When GeVS₂ (P6₃/mmc) is calculated with DFT-r2SCAN, the Fermi-level density of states is 0.31 per eV per atom. We ran DFT-r2SCAN on Fe₂Pt (Immm) (remark: metallic, and in good metals electrons carry most of the heat) and found that its B/G ratio is 2.91, its P-wave velocity VP is 4.76 km s⁻¹, its shear-wave speed cs is 2.31 km s⁻¹, its Debye-averaged speed of sound is 2.60 km s⁻¹, its Debye temperature θD is 326 K and its minimal lattice thermal conductivity (k_min) is 0.93 W/(m K).